First-principles data

We ran DFT (r2SCAN) on Ru [P63/mmc] (P = 4 GPa, hydrostatic and constant) and found that its lattice parameter a is 2.693 Å and its lattice constant c is 4.246 Å.
When polar orthorhombic (Pca21) HfO2 with Sc on 18.8% of the cation sites and compensating vacancies on 4.69% of the O sites (stress-free, one quasi-random Hf26Sc6O61 cell) is calculated with DFT (LDA) (remark: not checked against measurements; the polar phase is strongly distorted; a more distorted form of the stress-free polar phase is lower), the lattice parameter a is 5.099 Å, the cell parameter b is 4.993 Å and the c is 5.012 Å.
We ran r2SCAN+rVV10 on polar orthorhombic (Pca21) ZrO2 with Si on 6.25% of the cation sites (stress-free, one quasi-random Zr30Si2O64 cell) (remark: not checked against measurements) and found that its lattice parameter a is 5.306 Å, its cell parameter b is 5.049 Å and its c is 5.061 Å.
When charge-compensated Gd/Ga co-doped polar orthorhombic ZrO2 (Pca2_1) with Gd on 6.25% and Ga on 6.25% of cation sites and vacancies on 3.12% of O sites (0 GPa, Zr28Gd2Ga2O62 quasirandom supercell, single configuration) is calculated with r2SCAN+rVV10 (remark: not checked against measurements), the lattice parameter a is 5.272 Å, the cell parameter b is 5.074 Å and the c is 5.116 Å.
When AlN, layered hexagonal, buckling suppressed by constraint, In dopant on 33.3% of cation sites (on a wurtzite-phase (0001) template at -3% epitaxial strain, single quasirandom Al32In16N48 supercell) is calculated with DFT (r2SCAN) (remark: not checked against measurements), the lattice parameter a is 3.150 Å and the c is 5.819 Å.
We ran DFT (r2SCAN) on cubic Al3Zr and found that its lattice parameter a is 4.086 Å. Measurements on it find a = 4.05 Å (L1_2, precipitate in Al-Li alloys).
We ran r2SCAN+rVV10 on Pca2₁ ZrO2 with 6.25% Te on the cation sites (0 GPa, Zr30Te2O64 quasirandom supercell, single configuration) (remark: not checked against measurements) and found that its lattice parameter a is 5.295 Å, its cell parameter b is 5.076 Å and its c is 5.093 Å.
We ran DFT (PBEsol) on polar orthorhombic (Pca21) Hf0.5Zr0.5O2 with Ca on 6.25% of the cation sites and W on 6.25% of the cation sites (stress-free, one quasi-random Hf14Zr14Ca2W2O64 cell) (remark: not checked against measurements) and found that its lattice parameter a is 5.244 Å, its cell parameter b is 5.043 Å and its c is 5.068 Å.
When ZB AlN containing 41.7% erbium (cation basis) (0 GPa, Al28Er20N48 quasirandom supercell, single configuration) is calculated with r2SCAN+rVV10 (remark: not checked against measurements), the lattice parameter a is 4.701 Å.
We ran DFT (LDA) on the anatase phase of TiO2 (+3% biaxially strained (101) film, C2/m structure, axes as in the parent anatase cell) (remark: not checked against measurements) and found that its lattice parameter a is 3.671 Å, its unit-cell edge length b is 3.855 Å, its lattice constant c is 9.683 Å, its volume per f.u. is 34.23 Å³ and its max(abs(α − 90°), abs(β − 90°), abs(γ − 90°)) is 2.1 degrees.
When InLi2Pt [F-43m] is calculated with DFT (PBEsol), the lattice parameter a is 6.293 Å.
We ran DFT (LDA) on Ca+Zr co-substituted Al0.75Sc0.25N in the zinc blende structure (cation site fractions: Ca 2.08%, Zr 2.08%) (0 GPa, Al34Sc12ZrCaN48 quasirandom supercell, single configuration) (remark: not checked against measurements) and found that its lattice parameter a is 4.487 Å.
When wurtzite AlN co-doped with Ga (4.17% of cation sites) and La (4.17% of cation sites) (0 GPa, Al44Ga2La2N48 quasirandom supercell, single configuration) is calculated with hybrid DFT (HSE06) (remark: not checked against measurements), the lattice parameter a is 3.144 Å and the c is 5.034 Å.
We ran DFT (LDA) on wurtzite AlN containing 16.7 at.% boron relative to total cations ((0001) film, biaxial strain ε = 0%, one quasi-random cation arrangement in an Al40B8N48 cell) (remark: not checked against measurements) and found that its lattice parameter a is 3.002 Å and its c is 4.811 Å.
When wurtzite AlN co-doped with Mg (12.5% of cation sites) and Hf (12.5% of cation sites) (0 GPa, Al36Mg6Hf6N48 quasirandom supercell, single configuration) is calculated with r2SCAN+rVV10 (remark: not checked against measurements), the lattice parameter a is 3.209 Å and the c is 4.998 Å.
When wurtzite Al0.67Sc0.33N with substitutional Mg (8.33% of cations) and substitutional O (8.33% of anions) (0 GPa, Al28Sc16Mg4N44O4 quasirandom supercell, single configuration) is calculated with r2SCAN+rVV10 (remark: not checked against measurements), the lattice parameter a is 3.292 Å and the c is 4.944 Å.
When AlN, layered hexagonal, buckling suppressed by constraint, La dopant on 16.7% of cation sites (on a wurtzite-phase (0001) template at +2% epitaxial strain, single quasirandom Al40La8N48 supercell) is calculated with r2SCAN+rVV10 (remark: not checked against measurements), the lattice parameter a is 3.310 Å and the c is 4.864 Å.
When Al0.75Sc0.25N, layered hexagonal, buckling suppressed by constraint, Gd dopant on 16.7% of cation sites (0 GPa, Al28Sc12Gd8N48 quasirandom supercell, single configuration) is calculated with DFT (PBEsol) (remark: not checked against measurements), the lattice parameter a is 3.521 Å and the c is 4.453 Å.
When B2 RhTi [Pm-3m] is calculated with DFT (r2SCAN) (remark: the lattice has imaginary phonons at 295 K in one or more functionals), the lattice parameter a is 3.091 Å. In the lab, it shows a = 3.126 Å (CsCl type, 1273 K, X-ray diffraction).
When wurtzite Al0.75Sc0.25N containing 2.08 at.% lanthanum relative to total cations (0 GPa, Al35Sc12LaN48 quasirandom supercell, single configuration) is calculated with DFT (PBEsol) (remark: not checked against measurements), the lattice parameter a is 3.240 Å and the c is 5.024 Å.
When rock salt ZnO (fully relaxed cell) is calculated with r2SCAN+rVV10, the lattice parameter a is 4.254 Å.
We ran DFT (LDA) on polar orthorhombic (Pca21) Hf0.5Zr0.5O2 ((101) film at -1% biaxial strain, one quasi-random Hf16Zr16O64 cell) (remark: not checked against measurements) and found that its lattice parameter a is 5.197 Å, its cell parameter b is 4.947 Å and its c is 5.009 Å.
When wurtzite Al0.83Sc0.17N with Y on 2.08% of the cation sites (stress-free, one quasi-random Al39Sc8YN48 cell) is calculated with r2SCAN+rVV10 (remark: not checked against measurements), the lattice parameter a is 3.192 Å and the c is 5.022 Å.
When Ga8Rh3Y3 [Immm] (c > b > a) is calculated with DFT (r2SCAN), the lattice parameter a is 4.170 Å, the cell parameter along the b axis is 9.732 Å and the lattice constant c is 12.302 Å.
We ran DFT (PBEsol) on rutile TiO2 ((100) film strained 25% of the way to the lattice of SnO2, space group Pnn2, the ideal rutile cell's axes) (remark: not checked against measurements) and found that its lattice parameter a is 4.520 Å, its unit-cell edge length b is 4.637 Å, its lattice constant c is 3.007 Å and its volume per f.u. is 31.51 Å³.
We ran DFT (r2SCAN) on magnesium and hafnium co-doped GaN, hexagonal BN-like polymorph with planarity enforced, 4.17% and 4.17% of cation sites respectively (0 GPa, Ga44Mg2Hf2N48 quasirandom supercell, single configuration) (remark: not checked against measurements) and found that its lattice parameter a is 3.331 Å and its c is 4.718 Å.
When Pca2₁ Hf0.5Zr0.5O2 with 3.12% Si on the cation sites (0 GPa, Zr16Hf15SiO64 quasirandom supercell, single configuration) is calculated with DFT (PBEsol) (remark: not checked against measurements), the lattice parameter a is 5.236 Å, the cell parameter b is 5.017 Å and the c is 5.054 Å.
We ran hybrid DFT (HSE06) on wurtzite ZnO co-doped with Li (16.7% of cation sites) and Y (16.7% of cation sites) (0 GPa, Zn32Li8Y8O48 quasirandom supercell, single configuration) (remark: not checked against measurements) and found that its lattice parameter a is 3.356 Å and its c is 5.095 Å.
We ran DFT (LDA) on polar orthorhombic (Pca21) ZrO2 with Yb on 12.5% of the cation sites and compensating vacancies on 3.12% of the O sites (stress-free, one quasi-random Zr28Yb4O62 cell) (remark: not checked against measurements) and found that its lattice parameter a is 5.193 Å, its cell parameter b is 5.056 Å and its c is 5.074 Å.
We ran DFT (PBEsol) on B2 MgY [Pm-3m] and found that its lattice parameter a is 3.759 Å. When it is measured, a = 3.76 Å (CsCl type).
When the (10-10)-oriented 180° domain wall in Al0.333Ga0.667N with the wurtzite structure (IDB* zigzag inversion boundary, a single random decoration of 216 lattice sites) is calculated with r2SCAN+rVV10, the a-axis lattice parameter (single domain) is 3.151 Å and the c_single-domain is 5.115 Å.
When Ba-substituted polar orthorhombic Hf0.5Zr0.5O2 with Ba on 3.12% of cation sites and 1.56% of the O sites vacant to compensate it ((001) film, biaxial strain ε = +3%, one quasi-random cation arrangement in a Zr16Hf15BaO63 cell) is calculated with r2SCAN+rVV10 (remark: not checked against measurements), the lattice parameter a is 5.430 Å, the cell parameter b is 5.194 Å and the c is 5.013 Å.